Relaxed structures from a DFT study of Si on Ga's site at the P core of the 30° Shockley partial in GaP (F-43m)

They can include metastable forms and reference structures, such as a clean host or a free molecule. Learned potentials proposed many of the starting structures, and made any amorphous part.

The defect in the dipole's cell (Ga287P288Si, charge +1), relaxed in r2SCAN:
576
Lattice="20.6184 -18.908 0.9328 19.5518 18.908 -0.8187 0 0 15.4207" pbc="T T T"
P 12.011 9.036 -0.344
Ga 27.62 9.823 -0.272
P 16.534 5.895 -0.176
Ga 25.44 6.668 -0.196
P 18.74 9.033 -0.156
P 25.41 9.028 -0.199
Ga 14.259 9.819 -0.223
P 14.284 12.186 -0.198
P 21.07 2.74 -0.068
Ga 16.603 3.54 -0.113
Ga 23.288 3.526 -0.092
P 23.222 5.886 -0.144
Ga 18.768 6.673 -0.144
Ga 20.968 9.813 -0.149
P 20.969 12.176 -0.115
Ga 16.527 12.968 -0.125
Ga 23.189 12.954 -0.141
P 23.21 15.322 -0.069
Ga 14.616 0.397 0.041
Ga 21.181 0.382 0.043
P 16.591 15.33 -0.041
Ga 18.829 16.132 -0.014
P 12.446 -0.444 0.126
Ga 25.829 -2.749 0.228
Ga 12.496 -2.813 0.272
P 28.169 -6.674 0.387
Ga 10.312 -6.055 0.45
P 30.427 -3.451 0.388
Ga 30.409 -5.837 0.48
P 10.34 -3.729 0.457
P 8.069 -6.74 0.578
Ga 5.864 -2.814 0.679
Ga 32.695 -2.702 0.827
P 5.93 -0.395 0.79
Ga 3.747 0.443 0.912
P 39.643 -0.408 1.065
Ga 37.437 0.397 1.121
P 32.871 -0.356 1.23
P 4.046 2.779 1.155
Ga 6.311 3.523 1.232
P 6.388 5.886 1.307
Ga 33.163 3.603 1.442
P 33.198 5.954 1.478
Ga 8.639 6.658 1.501
P 9.198 -0.592 1.637
P 10.989 2.694 1.633
P 30.952 2.886 1.61
Ga 28.758 6.727 1.612
P 28.742 9.075 1.635
Ga 10.894 9.857 1.558
Ga 13.224 3.534 1.732
P 13.162 5.892 1.658
P 26.559 5.9 1.724
Ga 15.404 6.678 1.738
P 15.386 9.039 1.717
Ga 24.299 9.807 1.738
P 17.723 2.746 1.838
P 24.406 2.744 1.839
Ga 19.95 3.528 1.848
Ga 26.616 3.536 1.776
P 19.885 5.887 1.792
Ga 22.109 6.668 1.783
P 22.079 9.028 1.774
Ga 17.623 9.82 1.77
P 17.637 12.182 1.805
P 24.292 12.169 1.769
Ga 19.867 12.967 1.824
P 28.889 -0.393 1.882
Ga 24.536 0.385 1.935
P 19.919 15.331 1.904
Ga 22.143 16.128 1.891
P 15.639 -0.4 2.022
P 22.323 -0.406 1.971
Ga 11.305 0.375 1.993
Ga 17.857 0.391 1.984
P 18.008 -16.142 2.122
Ga 20.227 -15.341 2.092
P 20.233 -3.545 2.105
Ga 15.777 -2.759 2.128
Ga 22.458 -2.763 2.107
P 20.292 -12.981 2.165
Ga 15.86 -12.182 2.222
Ga 22.52 -12.192 2.176
P 15.865 -9.825 2.245
P 22.548 -9.833 2.201
Ga 24.784 -9.055 2.244
Ga 18.086 -9.043 2.202
P 18.066 -6.685 2.186
P 24.779 -6.693 2.218
Ga 20.29 -5.903 2.17
P 13.57 -3.56 2.219
P 26.975 -3.539 2.197
Ga 29.206 -2.711 2.239
Ga 30.942 0.627 2.243
Ga 13.611 -5.922 2.261
Ga 27.015 -5.899 2.288
Ga 9.183 -2.894 2.316
P 29.279 -9.871 2.389
Ga 11.416 -9.073 2.371
P 11.4 -6.718 2.398
P 31.534 -6.671 2.442
Ga 6.951 -5.962 2.515
P 6.967 -3.6 2.568
Ga 33.786 -5.912 2.652
P 33.84 -3.55 2.736
Ga 7.224 0.411 2.659
Ga 36.104 -2.778 2.828
P 2.756 -0.409 2.856
Ga 0.545 0.404 2.914
P 36.341 -0.419 3.031
Ga 34.146 0.362 3.127
P 7.502 2.72 3.14
P 34.248 2.754 3.327
Ga 32.094 6.723 3.425
Ga 9.788 3.456 3.485
Ga 29.886 3.695 3.549
P 9.776 5.839 3.46
P 29.856 6.02 3.541
P 12.017 9.044 3.512
Ga 12.017 6.668 3.562
Ga 14.261 9.829 3.633
Ga 27.629 9.835 3.579
P 14.351 2.742 3.701
P 27.727 2.755 3.697
Ga 16.592 3.53 3.747
P 16.529 5.889 3.681
P 23.229 5.889 3.709
Ga 18.764 6.671 3.712
Ga 25.447 6.679 3.657
P 18.741 9.032 3.699
P 25.415 9.039 3.655
Ga 20.969 9.815 3.706
P 14.28 12.196 3.66
P 20.978 12.179 3.739
Ga 16.522 12.971 3.735
Ga 23.201 12.965 3.715
Ga 27.803 0.372 3.826
P 21.075 2.742 3.784
Ga 23.291 3.528 3.76
P 16.578 15.333 3.824
P 23.253 15.333 3.787
Ga 18.815 16.131 3.846
P 18.999 -0.402 3.904
P 25.606 -0.407 3.902
Ga 14.475 0.393 3.925
Ga 21.209 0.385 3.887
P 21.33 -16.138 4.011
Ga 23.56 -15.334 4.031
Ga 19.114 -2.759 4.022
P 12.227 -0.418 4.034
Ga 16.901 -15.347 4.067
P 16.959 -12.983 4.134
P 23.638 -12.978 4.104
Ga 19.179 -12.193 4.101
P 19.197 -9.832 4.127
Ga 21.424 -9.047 4.125
P 21.41 -6.688 4.106
Ga 16.952 -5.906 4.114
Ga 23.643 -5.91 4.13
P 23.588 -3.552 4.058
P 16.899 -3.548 4.052
Ga 12.44 -2.773 4.136
Ga 25.818 -2.758 4.091
Ga 25.882 -12.208 4.164
P 25.918 -9.841 4.182
Ga 14.756 -9.051 4.184
P 14.736 -6.695 4.174
P 28.173 -6.67 4.24
P 30.443 -3.446 4.238
P 12.543 -9.84 4.267
Ga 28.16 -9.047 4.29
Ga 10.258 -5.902 4.316
Ga 30.414 -5.834 4.332
P 10.219 -3.506 4.331
P 8.057 -6.714 4.43
Ga 5.927 -2.791 4.548
P 6.181 -0.422 4.642
Ga 32.733 -2.733 4.67
Ga 31.011 0.624 4.724
Ga 3.936 0.405 4.759
P 39.593 -0.408 4.932
Ga 37.387 0.399 5.001
P 4.087 2.764 5.002
P 33.063 -0.413 5.075
Ga 6.34 3.541 5.067
P 6.395 5.902 5.162
Ga 33.184 3.609 5.277
P 33.206 5.958 5.333
Ga 8.645 6.668 5.348
P 30.988 2.87 5.426
Ga 10.897 9.865 5.413
P 10.945 2.676 5.505
P 13.153 5.878 5.517
Ga 28.752 6.738 5.491
P 28.738 9.085 5.497
Ga 13.199 3.512 5.596
Ga 26.606 3.541 5.612
P 19.887 5.887 5.645
P 26.554 5.905 5.579
Ga 15.397 6.671 5.593
Ga 22.111 6.667 5.636
P 15.384 9.034 5.57
P 22.078 9.027 5.629
Ga 17.623 9.816 5.624
Ga 24.298 9.805 5.594
P 24.288 12.163 5.63
P 29.066 -0.343 5.728
P 17.73 2.747 5.69
P 24.399 2.744 5.695
Ga 19.955 3.529 5.701
P 17.64 12.178 5.656
Ga 19.869 12.967 5.675
Ga 22.149 16.135 5.731
P 15.671 -0.405 5.823
P 22.3 -0.409 5.84
Ga 17.878 0.392 5.807
Ga 24.504 0.385 5.816
P 19.925 15.331 5.751
Ga 20.219 -15.34 5.949
P 17.997 -16.141 5.98
P 20.29 -12.98 6.02
Ga 22.518 -12.186 6.031
P 18.064 -6.684 6.046
Ga 20.288 -5.904 6.028
P 13.574 -3.566 6.041
P 20.229 -3.546 5.965
P 26.997 -3.521 6.049
Ga 15.78 -2.763 5.968
Ga 22.454 -2.765 5.966
Ga 11.176 0.368 6.04
Ga 15.866 -12.178 6.076
P 15.867 -9.822 6.104
P 22.549 -9.827 6.056
Ga 18.087 -9.042 6.06
Ga 24.788 -9.049 6.099
P 24.787 -6.685 6.071
Ga 13.615 -5.926 6.102
Ga 27.026 -5.887 6.141
Ga 29.235 -2.679 6.086
P 29.283 -9.863 6.243
Ga 11.416 -9.078 6.195
P 11.404 -6.727 6.192
P 31.533 -6.664 6.299
Ga 6.947 -5.97 6.384
Ga 9.155 -2.885 6.381
Ga 33.784 -5.907 6.518
P 6.948 -3.619 6.466
P 33.83 -3.544 6.615
Ga 36.091 -2.765 6.695
P 2.772 -0.4 6.66
Ga 0.565 0.406 6.729
Ga 7.086 0.414 6.706
P 36.278 -0.401 6.927
Ga 34.063 0.421 7.048
P 7.462 2.742 7.011
P 9.158 -0.592 7.067
P 34.236 2.786 7.193
Ga 9.759 3.474 7.345
P 9.768 5.852 7.315
Ga 32.087 6.727 7.279
Ga 29.892 3.591 7.383
P 29.872 5.951 7.385
Ga 12.014 6.673 7.415
P 12.018 9.048 7.366
Ga 27.618 9.831 7.438
P 27.709 2.772 7.542
P 16.536 5.898 7.535
Ga 25.44 6.67 7.515
P 25.41 9.03 7.512
Ga 14.264 9.827 7.487
P 14.288 12.191 7.513
Ga 27.88 0.418 7.619
P 14.376 2.744 7.552
P 21.071 2.74 7.642
Ga 16.603 3.542 7.598
Ga 23.288 3.527 7.618
P 23.223 5.887 7.566
Ga 18.769 6.675 7.567
P 18.741 9.034 7.555
Ga 20.968 9.814 7.561
P 20.969 12.175 7.596
Ga 16.53 12.972 7.586
Ga 23.188 12.957 7.57
P 23.212 15.32 7.645
P 25.666 -0.396 7.729
P 16.595 15.333 7.67
Ga 18.835 16.134 7.697
P 12.476 -0.44 7.842
P 18.965 -0.4 7.769
Ga 14.632 0.4 7.756
Ga 21.181 0.382 7.752
P 21.339 -16.137 7.857
Ga 16.901 -15.344 7.928
Ga 23.573 -15.336 7.866
P 16.884 -3.543 7.91
P 23.598 -3.547 7.91
Ga 19.102 -2.757 7.879
Ga 25.829 -2.749 7.938
P 16.96 -12.98 7.991
P 23.642 -12.979 7.951
Ga 19.18 -12.192 7.957
Ga 25.885 -12.203 8.016
P 19.201 -9.831 7.982
P 25.917 -9.838 8.038
Ga 14.746 -9.048 8.04
Ga 21.428 -9.046 7.981
P 14.722 -6.689 8.032
P 21.416 -6.687 7.961
Ga 16.942 -5.903 7.971
Ga 23.649 -5.907 7.985
Ga 12.495 -2.807 7.986
P 12.524 -9.822 8.123
Ga 28.16 -9.046 8.145
P 28.17 -6.67 8.097
P 30.428 -3.449 8.098
Ga 10.314 -6.06 8.163
Ga 30.41 -5.834 8.19
P 10.346 -3.743 8.168
P 8.066 -6.731 8.288
Ga 5.86 -2.788 8.41
Ga 32.696 -2.701 8.537
P 5.913 -0.409 8.572
Ga 3.764 0.432 8.648
P 39.656 -0.406 8.778
Ga 37.446 0.397 8.832
P 32.872 -0.355 8.938
P 4.056 2.779 8.865
Ga 6.321 3.553 8.92
P 6.385 5.909 9.027
Ga 33.163 3.603 9.152
P 33.198 5.954 9.188
Ga 8.64 6.67 9.205
P 9.229 -0.6 9.33
P 10.99 2.703 9.33
P 30.952 2.886 9.319
Ga 28.758 6.727 9.321
P 28.742 9.075 9.342
Ga 10.897 9.863 9.268
Ga 13.22 3.538 9.438
P 13.165 5.897 9.366
P 26.559 5.9 9.434
Ga 15.406 6.681 9.448
P 15.388 9.042 9.427
Ga 24.301 9.81 9.449
P 17.726 2.747 9.548
P 24.406 2.744 9.549
Ga 26.615 3.536 9.486
P 19.886 5.888 9.502
Ga 22.11 6.669 9.494
P 22.08 9.03 9.485
Ga 17.625 9.822 9.48
P 17.639 12.184 9.516
P 24.295 12.171 9.48
Ga 19.868 12.97 9.534
P 28.889 -0.393 9.592
Ga 24.536 0.385 9.646
Ga 19.952 3.53 9.558
P 19.921 15.333 9.618
Ga 22.145 16.131 9.598
P 15.652 -0.4 9.736
P 22.323 -0.406 9.681
Ga 11.318 0.382 9.694
Ga 17.865 0.392 9.697
P 18.01 -16.142 9.832
Ga 20.228 -15.342 9.798
P 20.233 -3.544 9.814
Ga 15.78 -2.758 9.84
Ga 22.459 -2.763 9.817
P 20.294 -12.982 9.875
Ga 15.86 -12.181 9.931
Ga 22.523 -12.193 9.884
P 22.549 -9.833 9.912
Ga 18.086 -9.043 9.912
P 18.066 -6.685 9.895
P 24.78 -6.694 9.93
Ga 20.29 -5.903 9.88
P 13.573 -3.561 9.929
P 26.975 -3.538 9.908
Ga 29.207 -2.711 9.949
P 15.866 -9.825 9.955
Ga 24.786 -9.056 9.957
Ga 13.613 -5.922 9.973
Ga 27.016 -5.899 9.999
Ga 9.195 -2.888 10.02
Ga 30.942 0.627 9.951
P 29.281 -9.861 10.1
Ga 11.417 -9.076 10.083
P 11.403 -6.723 10.111
P 31.535 -6.666 10.153
Ga 6.954 -5.956 10.231
P 6.976 -3.593 10.287
Ga 33.787 -5.91 10.363
P 33.84 -3.548 10.446
Ga 7.253 0.412 10.358
Ga 36.104 -2.776 10.538
P 2.755 -0.407 10.588
Ga 0.545 0.405 10.638
P 36.341 -0.418 10.739
Ga 34.146 0.363 10.836
P 7.504 2.724 10.836
P 34.247 2.754 11.037
Ga 32.095 6.721 11.136
Ga 9.784 3.463 11.175
P 9.777 5.844 11.165
P 29.857 6.019 11.25
P 12.017 9.046 11.222
Ga 29.886 3.694 11.259
Ga 12.019 6.67 11.268
Ga 14.261 9.83 11.343
Ga 27.632 9.827 11.288
P 14.353 2.744 11.408
P 27.727 2.755 11.407
P 16.53 5.891 11.391
P 23.23 5.889 11.419
Ga 18.765 6.672 11.423
Ga 25.447 6.677 11.367
P 18.743 9.034 11.41
P 25.416 9.038 11.365
Ga 20.972 9.818 11.416
P 14.279 12.196 11.371
Ga 16.521 12.971 11.445
Ga 23.207 12.968 11.424
Ga 27.803 0.371 11.536
P 21.076 2.742 11.495
Ga 16.594 3.532 11.456
Ga 23.291 3.528 11.471
P 20.982 12.184 11.45
P 16.575 15.333 11.535
P 23.259 15.343 11.499
P 19.002 -0.402 11.618
P 25.606 -0.407 11.613
Ga 14.485 0.395 11.635
Ga 21.211 0.385 11.599
Ga 18.811 16.131 11.555
P 21.328 -16.136 11.722
Ga 23.557 -15.332 11.724
Ga 19.116 -2.76 11.733
P 12.237 -0.419 11.734
Ga 16.9 -15.347 11.776
P 16.959 -12.983 11.843
P 23.638 -12.977 11.816
Ga 19.179 -12.193 11.809
P 19.197 -9.831 11.837
Ga 21.424 -9.047 11.835
P 21.41 -6.688 11.817
Ga 16.954 -5.907 11.825
Ga 23.643 -5.91 11.841
P 23.588 -3.552 11.768
P 16.901 -3.548 11.764
Ga 12.447 -2.774 11.845
Ga 25.819 -2.758 11.802
Ga 25.882 -12.208 11.882
P 25.918 -9.842 11.9
Ga 14.757 -9.052 11.894
P 14.738 -6.696 11.884
P 30.442 -3.447 11.949
P 12.544 -9.842 11.979
Ga 28.16 -9.047 12.003
P 28.173 -6.67 11.953
Ga 10.262 -5.906 12.028
Ga 30.414 -5.834 12.044
P 10.224 -3.506 12.037
P 8.063 -6.723 12.138
Ga 5.94 -2.801 12.274
Ga 32.732 -2.733 12.38
P 6.227 -0.39 12.436
Ga 31.01 0.623 12.433
Ga 3.928 0.413 12.493
P 39.58 -0.407 12.644
Ga 37.376 0.4 12.713
P 4.071 2.768 12.708
Ga 6.323 3.513 12.748
P 33.062 -0.413 12.784
P 6.397 5.876 12.881
Ga 33.184 3.609 12.988
P 33.206 5.957 13.044
P 30.988 2.869 13.136
Ga 8.643 6.657 13.055
Ga 10.894 9.859 13.123
P 10.944 2.683 13.202
P 13.151 5.877 13.226
Ga 28.753 6.734 13.202
P 28.74 9.08 13.207
Ga 13.207 3.513 13.304
Ga 26.607 3.54 13.323
P 26.555 5.903 13.289
Ga 15.398 6.67 13.303
Ga 22.111 6.666 13.346
P 15.383 9.033 13.28
P 22.077 9.025 13.339
Ga 17.622 9.815 13.334
Ga 24.297 9.799 13.304
P 24.286 12.159 13.34
P 29.066 -0.343 13.438
P 17.73 2.746 13.4
P 24.399 2.744 13.405
Ga 19.955 3.528 13.412
P 19.887 5.886 13.356
P 17.638 12.177 13.366
Ga 19.868 12.966 13.384
Ga 22.141 16.13 13.439
P 15.669 -0.406 13.536
Ga 17.877 0.391 13.52
Ga 24.505 0.385 13.527
P 19.92 15.329 13.46
P 22.301 -0.408 13.552
P 17.994 -16.14 13.691
Ga 20.216 -15.338 13.657
P 20.287 -12.978 13.73
Ga 22.515 -12.185 13.739
Ga 20.289 -5.904 13.739
P 20.23 -3.546 13.676
Ga 15.784 -2.764 13.679
Ga 22.454 -2.764 13.677
Ga 11.192 0.388 13.722
Ga 15.866 -12.179 13.786
P 15.867 -9.823 13.815
P 22.548 -9.827 13.766
Ga 18.087 -9.043 13.77
Ga 24.786 -9.048 13.812
P 18.065 -6.685 13.756
P 24.786 -6.685 13.784
Ga 13.618 -5.928 13.813
P 13.577 -3.567 13.752
P 26.997 -3.521 13.76
Ga 29.235 -2.679 13.797
Ga 11.417 -9.079 13.906
P 11.406 -6.727 13.904
Ga 27.025 -5.887 13.852
P 29.28 -9.872 13.955
P 31.531 -6.669 14.01
Ga 6.95 -6 14.092
Ga 9.149 -2.902 14.079
Ga 33.781 -5.91 14.228
P 6.953 -3.646 14.175
P 33.827 -3.546 14.325
Ga 36.086 -2.766 14.406
P 2.752 -0.404 14.369
Ga 0.545 0.409 14.439
Si 7.103 0.384 14.447
P 36.271 -0.402 14.637
P 7.441 2.652 14.705
P 9.118 -0.578 14.79
Ga 34.058 0.421 14.759
P 34.235 2.786 14.904
P 9.753 5.826 15.026
Ga 32.087 6.726 14.99
Ga 9.783 3.443 15.066
Ga 29.893 3.59 15.094
P 29.872 5.95 15.097
Ga 12.008 6.657 15.126
Ga 27.88 0.418 15.33
P 14.373 2.742 15.262
P 27.709 2.772 15.253
P 25.666 -0.396 15.439
P 18.964 -0.401 15.48
P 21.334 -16.135 15.568
Ga 16.899 -15.343 15.639
Ga 23.564 -15.33 15.575
P 16.884 -3.544 15.622
P 23.598 -3.546 15.621
Ga 19.103 -2.758 15.59
P 16.958 -12.98 15.702
P 23.638 -12.976 15.661
Ga 19.178 -12.192 15.668
Ga 25.883 -12.212 15.726
P 19.2 -9.831 15.693
P 25.917 -9.845 15.749
Ga 21.426 -9.046 15.692
P 14.723 -6.69 15.743
P 21.415 -6.687 15.672
Ga 16.943 -5.904 15.682
Ga 23.648 -5.905 15.695
P 12.525 -9.823 15.835
Ga 14.746 -9.049 15.751
Ga 28.159 -9.052 15.856
